Simulation summary

Crystal	Symmetry	Case	Functional	Result
Zn2SiO5	Imm2, #44	-	r2SCAN meta-GGA	energy separation ΔE to the next valence band 0.94 eV
Rb2ZnSnBr6 (rubidium zinc tin bromide)	R-3, #148	Mössbauer hyperfine parameters of 119Sn	r2SCAN+rVV10	Sn Mössbauer isomer shift with respect to CaSnO3 or SnO2 4.13 mm/s; quadrupole splitting ΔEQ of Sn -0.09 mm/s; principal EFG component Vzz at the Sn site 1.05 ×10²¹ V/m²; asymmetry parameter of the electric field gradient at Sn 0.00
KGdNiO3	Cmcm	-	r2SCAN+U	Ni 3d orbital occupancy per atom 8.2; normalized first moment of the occupied Ni 3d projected density of states about the VBM -3.60 eV; O 2p orbital occupancy per atom 5.0; normalized first moment of the occupied O 2p projected density of states about the VBM -2.18 eV
CeGdCl3 (cerium gadolinium chloride)	C2/m, #12	-	r2SCAN+U	density-of-states mass of conduction electrons 17 m0; electron effective density of states (Nc) at room temperature 1.8e+21 cm^-3; energy distance to the next-lowest conduction band with the same spin orientation 0.00 eV; hole eff. mass 5.8 m0; hole density-of-states effective mass 6.7 m0; effective density of states in the valence band at room temperature 4.3e+20 cm^-3
V12IrGe3 (vanadium iridium germanide)	Pmmm, #47	-	r2SCAN meta-GGA	elastic constant C11 340 GPa; elastic constant C12 140 GPa; elastic constant C13 150 GPa; elastic constant C22 362 GPa; elastic constant C23 125 GPa; elastic constant C33 364 GPa
intermetallic Ti4Mo3Ga	Pmmm, #47	-	r2SCAN meta-GGA	450 nm reflectance 54 %; 550 nm reflectance 58 %; 633 nm reflectance 60 %; 650 nm reflectance 60 %
C14H14CdN4S2	P21/c, #14	-	r2SCAN+rVV10	electron effective mass m* 4.00 m0
orthorhombic MnNiGe	-	-	r2SCAN meta-GGA	Ge 4p orbital occupancy per atom 3.4; DOS-weighted average of E − EF over occupied Ge 4p states -4.17 eV